DFT results

When perovskite CaTiO3 with 1 Ca replaced by Sr and 1 Ti by Hf in a supercell of 8 formula units (monodomain at 0 K and constant strain, one unstressed quasi-random configuration, SG P1, pseudocubic lattice parameters a ≤ b ≤ c) is calculated with DFT-LDA (remark: the same calculation in r2SCAN+rVV10 missed its lab check; the perovskite cell's tilts and polarity may come from its cation order; the cell is polar, so this may be a frozen ferroelectric's response; r2SCAN+rVV10 overestimates undoped CaTiO3's permittivity), the dielectric constant along a between fields of ±1 MV/cm is 139, the electric-field-induced polarisation at 1 MV/cm along the stiffer of the ±a directions is 12.18 μC/cm², the energy-storage density W at E = 1 MV/cm (E ∥ a, stiffer sense) is 5.11 J/cm³, the induced polarization P_ind (1 MV/cm, E ∥ a, softer sense) is 12.19 μC/cm² and the energy stored per unit volume at 1 MV/cm along a, in the more easily polarised sense is 4.70 J/cm³. When Sr5Ti4O13:Ca (Ruddlesden-Popper structure, 4 Ca in place of Sr per 2 f.u.) (lowest-energy arrangement among those sampled, no residual stress, space group C2221, a ≤ b on the ideal RP lattice, single domain, 0 K, constant-strain conditions) is calculated with DFT-LDA (remark: the same calculation in r2SCAN+rVV10 missed its lab check), the large-signal permittivity along b over ±1 MV/cm is 129, the field-induced polarization along b at 1 MV/cm is 11.32 μC/cm² and the stored energy density at 1 MV/cm along the b axis is 4.93 J/cm³. When perovskite BaTiO3 with 1 Ba replaced by La and 1 Ti by Sc in a supercell of 8 formula units (single stress-free SQS, space group R3m, pseudocubic axes a ≤ b ≤ c, single-domain response at 0 K and constant strain) is calculated with DFT-LDA (remark: the same calculation in r2SCAN+rVV10 missed its lab check; seems to include a switch that may be irreversible; the cell is polar, so this may be a frozen ferroelectric's response), the dielectric constant along c between fields of ±1 MV/cm is 226, the field-induced polarisation along c at 1 MV/cm, stiffer sense is 5.38 μC/cm², the Wst at 1 MV/cm (along c, stiffer sense) is 2.53 J/cm³, the ΔPc at 1 MV/cm (E ∥ c, softer sense) is 34.41 μC/cm² and the energy storage density at 1 MV/cm in the softer direction along the c axis is 12.02 J/cm³. When perovskite BaTiO3 with 1 Ti replaced by Ta and 1 O by N in a supercell of 8 formula units (lowest-energy configuration found, relaxed at zero stress, space group Cm, pseudocubic axes a ≤ b ≤ c, single domain, clamped, 0 K) is calculated with DFT-LDA (remark: the same calculation in r2SCAN+rVV10 missed its lab check; seems to include a switch that may be irreversible; the cell is polar, so this may be a frozen ferroelectric's response), the large-signal permittivity along b over ±1 MV/cm is 222, the P_ind along b (E = 1 MV/cm, stiffer sense) is 5.71 μC/cm², the ESD at 1 MV/cm along b (stiffer bias polarity) is 2.65 J/cm³, the change in polarization on applying 1 MV/cm along the softer of the ±b directions is 33.48 μC/cm² and the energy storage density at 1 MV/cm along b, in the softer direction is 3.92 J/cm³. We ran DFT-LDA on RP Ba4Zr3O10 ((001) film at -2% biaxial strain, space group Cmce, the ideal Ruddlesden-Popper cell's axes a ≤ b, single domain at 0 K and fixed strain) (remark: not checked against measurements; the Ruddlesden-Popper cell can't hold tilts that may lower it) and found that its out-of-plane differential permittivity averaged over fields from −1 to +1 MV/cm is 28.9, its field-induced polarization perpendicular to the film at 1 MV/cm is 2.47 μC/cm² and its dielectric energy storage density under a field of 1 MV/cm perpendicular to the film is 1.23 J/cm³. We ran DFT-LDA on perovskite-phase BaZrO3 (zero-stress I4/mcm structure, apc ≤ bpc ≤ cpc, single domain, fixed strain, T = 0 K) (remark: not checked against measurements) and found that its large-signal permittivity along b over ±1 MV/cm is 47.7, its field-induced polarization along b at 1 MV/cm is 4.13 μC/cm² and its stored energy density at 1 MV/cm along the b axis is 2.06 J/cm³. When a (111) superlattice of rock-salt MgO and ZnO (3 and 1 cation planes in turn, stress-free, space group R-3m, pseudocubic axes a ≤ b ≤ c, single domain at 0 K and fixed strain) is calculated with r²SCAN+rVV10 with PBEsol's Born charges and ε∞ (remark: not checked against measurements; r2SCAN+rVV10 misses the rise in permittivity seen in real (Be,Mg)O films), the out-of-plane dielectric constant between fields of ±1 MV/cm is 11.1, the out-of-plane ΔP at E = 1 MV/cm is 0.89 μC/cm² and the energy storage density (ESD) for a cross-plane field of 1 MV/cm is 0.45 J/cm³. We ran GGA-PBEsol on a cell of 16 SrO formula units in the NaCl structure with 2 Be substituting for Sr (single stress-free SQS, space group P-1, pseudocubic axes a ≤ b ≤ c, single-domain response at 0 K and constant strain) (remark: not checked against measurements) and found that its dielectric constant along c between fields of ±1 MV/cm is 16.5, its induced dipole moment per unit volume along c in a 1 MV/cm field is 1.37 μC/cm² and its dielectric energy density at an applied field of 1 MV/cm in the c direction is 0.69 J/cm³.